Task: estimate the HSE06 result for the point defect S_Te in SbSc₅Te₄ in I4/m (1 in 12).
Answer: substitution energy -1.82 eV

Q: What does r2SCAN-L give for the point defect Hf_Ti (site 1 of 3) in C₄Ta₃Ti₅ in R3m (1 in 20) (remark: doubtful: it includes the strain energy of another functional's geometry)?
A: The substitution energy is 0.13 eV.

Task: estimate the HSE06 result for AgCa₂Pd₃Sb₄ in C222.
Answer: density of states within about 0.4 eV of the Fermi level 0.328 states/eV per atom

Q: What does HSE06 give for the (110) surface of CuPtSb in F4̄3m (8.6 Å film)?
A: The work function is 4.94 eV.

Task: estimate the SOGGA result for the point defect As_Si (site 1 of 3) in NbSi₆Ti₅ in Immm (1 in 12) (remark: doubtful: it includes the strain energy of another functional's geometry).
Answer: substitution energy 0.30 eV

Task: estimate the LDA result for the (110) surface of CO₃Sr in Ama2 (8.0 Å film).
Answer: calculated smallest direct gap 4.119 eV

Task: estimate the HSE06 result for Bi substituting for Si in La2SiO5 in P21/c (1 in 4).
Answer: substitution energy 8.68 eV

Task: estimate the r2SCAN result for a neutral Mg vacancy in CaMg2Rh in Cmcm (32-atom cell, from the pure elements) (remark: doubtful).
Answer: formation energy 1.73 eV

Task: estimate the LDA result for the point defect F_O (next to 2 Ti) in O₆Pb₂TiZr in Pmm2 (16.7% F).
Answer: net spin moment of the cell 0.941 μB and largest spin moment on one atom 0.681 μB

Q: What does LDA give for a two-dimensional crystal of Br₂OV in Immm (1 layer)?
A: The magnetic moment is 0.25 μB per atom.

Q: What does PBEsol give for the (110) surface of IrMgZn in I4mm (8.9 Å film)?
A: The surface energy is 1.63 J/m².

Q: What does LDA (VWN) give for MgOs₂Ta in P4/mmm?
A: The calculated band gap is 0.00 eV.

Q: What does PET-OMat-S (machine-learned potential) give for ZrTiSb2 in P21?
A: The bulk modulus is 103 GPa.

Q: What does SG4 give for AuSn5Sb4 in I4/mmm?
A: The density of states within about 0.2 eV of the Fermi level is 0.550 states/eV per atom.

Q: What does vdW-DF3-opt2 give for AsBa₂BiHg in Cmc2₁?
A: The calculated band gap is 0.00 eV.

Q: What does PBEsol+DMFT give for SeSn₂Te₅Ti in Cm?
A: The calculated band gap is 0.00 eV.

Task: estimate the r2SCAN result for the point defect P_Se in CrCsSe₂ in R3̄m (1 in 14).
Answer: substitution energy 1.98 eV

Q: What does SevenNet-l3i5 (machine-learned potential) give for SiSn in P3̄m1?
A: The formation energy is 0.17 eV per atom.

Q: What does HSE06 give for the point defect Hf_Sn in cubic SnTe (1 in 16)?
A: The calculated widest gap near the Fermi level is 0.640 eV and the calculated gap between filled and empty levels is 0.000 eV.
As measured, undoped SnTe (NaCl type, Fm-3m) has a band gap of 0.3 eV.

Task: estimate the PBEsol result for Hf₂NTi₂ in Cmmm (remark: doubtful: it relaxed to a cell whose proportions differ from the given one's by over 8%).
Answer: bulk modulus 151 GPa

Q: What does DD-PBE0 give for Cs2Br2Cl3F in P3m1?
A: The calculated band gap is 6.41 eV.

Task: estimate the PBEsol result for the neutral point defect B_Be (11-fold site) in BBe₄ in P4/nmm (40-atom cell).
Answer: density of states within about 0.4 eV of the Fermi level 0.097 states/eV per atom

Task: estimate the r2SCAN+rVV10+SOC result for the (001) surface of Al₂CoY in Cmcm (10.5 Å film) (remark: doubtful: it includes the strain energy of another functional's geometry).
Answer: surface energy 1.84 J/m²

Task: estimate the PBEsol result for the neutral point defect V_Zr (6-fold site) in Hf₂N₄Zr₃ in P3̄m1 (36-atom cell, from the pure elements).
Answer: formation energy 2.76 eV

Task: estimate the PET-OMat-S (machine-learned potential) result for Ni₂Si₆Ti in P3̄m1.
Answer: lowest optical phonon at the zone centre (negative if imaginary) 106.0 cm⁻¹

Task: estimate the TM result for the point defect La_Sr in Au₂Pd₃Sr in P6/mmm (1 in 6).
Answer: density of states within about 0.4 eV of the Fermi level 0.555 states/eV per atom

Q: What does HSE06 give for Cd5Se2Te3 in Imm2?
A: The formation energy is -0.66 eV per atom.

Q: What does HLE16 give for the neutral point defect In_Nb in InNbO₄ in Pnc2 (24-atom cell)?
A: The net spin moment of the cell is 2 μB and the largest spin moment on one atom is 0.730 μB.

Task: estimate the PBEsol result for Ba₂PdSe in R3̄m.
Answer: elastic Debye temperature 182.2 K

Q: What does r2SCAN give for the point defect Al_B in BNi₂ in I4/mcm (25% Al) (remark: doubtful: the k-mesh, or the interpolation on it, may be too coarse)?
A: The density of states within about 0.4 eV of the Fermi level is 0.632 states/eV per atom.

Q: What does PBEsol give for Ru substituting for Co in Nb2CoNi3 in P63/mmc (1 in 6)?
A: The substitution energy is 0.05 eV.

Q: What does HISS give for a (10-10) film of FePt2 (about 13 Å thick)?
A: The calculated band gap is 0.00 eV.